DFT results

Task: estimate the MS2 result for WMo2Se3Te3 [Cm, #8] (remark: doubtful: it includes the strain energy of another functional's geometry).
Answer: mixing energy relative to MoSeTe and WSeTe in the R3m structure -2.069 meV/atom